{"formula": "GaAl3P3As", "sg": "Pm", "xc": "DFT-PBEsol", "calculated smallest direct gap [eV]": 1.336}
{"formula": "AlO2SY", "sg": "No. 99", "case": "-2.4% biaxial strain in the (001) plane", "xc": "PBE0", "calculated smallest direct gap [eV]": 5.405, "median energy of the optical transitions [eV]": 10.12}
{"formula": "AlGa3La4O12", "sg": "No. 2", "xc": "DFT-HSE06", "calculated smallest direct gap [eV]": 5.914, "shear modulus (Hill average) [GPa]": 95.63, "Young's modulus (Hill average) [GPa]": 243.6, "Poisson's ratio (Hill average)": 0.274, "longitudinal speed of sound in a polycrystal [km/s]": 6.586, "transverse speed of sound in a polycrystal [km/s]": 3.676}
{"formula": "BePb3S4", "sg": "No. 215", "xc": "DFT-HSE06", "remark": "doubtful", "calculated smallest direct gap [eV]": 1.371}
{"formula": "C10H7P3", "sg": "No. 2", "xc": "DFT (LDA)", "calculated smallest direct gap [eV]": 1.847}
{"formula": "CdSTe2Zn2", "sg": "No. 21", "xc": "DFT-r2SCAN", "calculated smallest direct gap [eV]": 0.479}
{"formula": "beta-MoSi2", "sg": "P6222", "case": "-0.8% biaxial strain in the (10-10) plane", "xc": "DFT-r2SCAN", "remark": "doubtful: the gap is so narrow that the bands may be crossed or inverted", "calculated smallest direct gap [eV]": 0.641}
{"formula": "Ge3SSn3Te5", "sg": "No. 8", "xc": "M05-2X", "remark": "doubtful", "calculated smallest direct gap [eV]": 2.101}